crystal  symmetry  theory  result
Sr3BiS4  I4/mmm  r2SCAN+rVV10  EFG Vzz (Bi) 97.3 ×10²¹ V/m²; (Vxx − Vyy)/Vzz at the Bi site 0.00; magnitude of the Bi quadrupole coupling constant 993 MHz; highest nuclear quadrupole resonance frequency of bismuth 166 MHz
monoclinic AmSr2SbO6  P2_1/c  r2SCAN  theoretical Eg (direct) 0.64 eV; theoretical Eg (with SOC) 0.35 eV
orthorhombic Ba5Te4Se  Immm  r2SCAN+rVV10 shifted to the HSE06 gap  theoretical E_onset − Eg 0.35 eV; optical absorption edge at 10 μm⁻¹ (direct transitions only) 2.90 eV; absorption coefficient at 589 nm from direct transitions 0.00 per μm; theoretical maximum power conversion efficiency of a 0.5 μm thick solar cell from direct absorption 7.9 %
MnFeSi  Pnma  r2SCAN  mean atomic volume 12.2 Å³ per atom
monoclinic MoBaF5  C2/c  r2SCAN+U shifted to the HSE06 gap  optical absorption edge at 1 μm⁻¹ (direct transitions only) 4.94 eV; theoretical E_onset − Eg 1.16 eV; optical absorption edge at 10 μm⁻¹ (direct transitions only) 7.95 eV; absorption coefficient at 589 nm from direct transitions 0.00 per μm; theoretical maximum power conversion efficiency of a 0.5 μm thick solar cell from direct absorption 0.0 %
Al3O3N  R-3m  r2SCAN  electron effective mass 0.39 m_0
monoclinic Zn2Na2O3  P2_1/c  r2SCAN  mean net atomic charge of Na from Bader analysis 0.86 e; mean net atomic charge of Zn from Bader analysis 1.21 e; mean net atomic charge of O from Bader analysis -1.38 e
hexagonal Ta4PuO11  P6_322  r2SCAN+U  heat of formation -3.27 eV atom⁻¹